Zr2Mo2C3 (R3m), neutral Zr interstitial, 28-atom cell by GGA-PBEsol -> DOS near EF (about ±0.4 eV) 0.420 states/eV per atom
CoNiCu4 (#8) by MACE-MPA-0 (machine-learned potential) (remark: without LO-TO splitting) -> highest-frequency Γ mode without LO–TO splitting 250 1/cm
Ca2Pd4SnSi3 (#115) by r²SCAN -> DOS near EF (about ±0.4 eV) 0.442 states/eV per atom
Na2CuAs (#63), neutral V_Cu defect, 32-atom cell by r²SCAN (remark: doubtful) -> total magnetization of the cell 0.280 μB, largest on-site spin moment 0.037 μB
Ti3Cu (#223), neutral B_i defect, 32-atom cell by r²SCAN -> DOS near EF (about ±0.4 eV) 1.038 states/eV per atom
RbFeS2O8 (P-3), neutral S vacancy, 36-atom cell by r2SCAN+rVV10 (remark: not the ground state) -> total magnetization of the cell 15 μB, largest on-site spin moment 4.090 μB
Ca7MgC16 (#69) by r²SCAN -> calculated bandgap 2.24 eV
hexagonal CrSi2, Mg_Si defect, 1 in 18 by r2SCAN+rVV10 -> substitutional energy 1.64 eV
SrIn4Ga3 (#123) by HISS -> DOS near EF (about ±0.4 eV) 0.274 states/eV per atom
NbVC (#12), neutral Nb_V defect, 36-atom cell by r2SCAN+SOC -> DOS near EF (about ±0.4 eV) 0.513 states/eV per atom
Bi3TeSe3 (P21/m), (010) surface, 4.0 Å film by MACE-MPA-0 (machine-learned potential) -> surface energy 0.19 J/m2
rhombohedral LiNbO3 (#161), Pt_Nb defect, 1 in 8 by GGA-PBEsol -> substitutional energy 9.06 eV
Hf4NbC2N3 (#107) by GGA-PBEsol -> volume per atom 11.5 Å^3/atom
NbZn2Ga (#123), neutral Zn_Nb defect, 32-atom cell, from the pure elements by GGA-PBEsol -> E_form 2.35 eV
ScGeNbO6 (#102), neutral V_O defect (site 3 of 3), 36-atom cell, from the pure elements by HSE (remark: doubtful: it includes the strain energy of another functional's geometry) -> E_form 4.70 eV
RhPdBi4 (P4/mmm) by HSE -> DOS near EF (about ±0.4 eV) 0.375 states/eV per atom
(100) In2GaPSb2 surface (#119), 6.6 Å film by r²SCAN -> ionization potential 4.77 eV
PdP2S6 (#5), 2D form, 2 layers by HSE06+D3 -> calculated bandgap 1.46 eV
Ga4Te2SeS, neutral Ga vacancy (site 5 of 8) in a sheet, 32-atom cell by PBEsol+D3 (remark: doubtful) -> ionization potential 5.26 eV
SnAsSe3 (#160) by HSE06+D3(BJ) -> calculated bandgap 0.00 eV
BaRuO3 (#186) by rVV10+U (remark: doubtful: the cells may be in different spin or electronic states, so their differences needn't come from the stated change) -> DOS near EF (about ±0.4 eV) 0.600 states/eV per atom
Au3Sn2Bi (P21/m), (100) surface, 14.4 Å film by HSE (remark: doubtful) -> DOS near EF (about ±0.2 eV) 0.373 states/eV per atom
PtPdTe3S (#156) by r2SCAN+rVV10 (remark: doubtful: the average over energy may be far from the value at the Fermi level itself, and can even change the other way) -> DOS near EF (about ±0.2 eV) 0.462 states/eV per atom
CaY3Pt8 (#156), Ir_Pt defect (site 2 of 4), 1 in 24 by r²SCAN -> unit-cell parameter a 5.412 Å, c 8.838 Å, average distance from the impurity site to the 6 nearest atoms 2.695 Å, relative change in mean atomic volume -0.213 %
(11-20) CoPt2Ni4 surface (#160), 5.2 Å film by EAM (force field) -> surface energy 2.34 J/m2
ordered Bi2S0.5Se2.5 (#8) by r2SCANh -> calculated bandgap 1.19 eV
Sc2PdAu (P4/mmm), (110) surface, 4.7 Å film by r²SCAN -> E_vac − EF 3.53 eV
Au2Ag (#70) by r2SCAN+rVV10 -> DOS near EF (about ±0.4 eV) 0.283 states/eV per atom
ZrNi2Si2 (#139), Ga_Si defect, 10% Ga by GGA-PBEsol -> DOS near EF (about ±0.4 eV) 0.635 states/eV per atom
HfSi2O6 (#15) by optB88-vdW (remark: doubtful: it includes the strain energy of another functional's geometry) -> ΔHf -3.27 eV atom⁻¹
(100) BaCuCrAs2 surface (#119), 4.1 Å film by HISS (remark: doubtful) -> electron affinity (EA) 4.24 eV
HfPd2Au (#123) by HSE (remark: doubtful: it includes the strain energy of another functional's geometry) -> ΔHf -0.78 eV atom⁻¹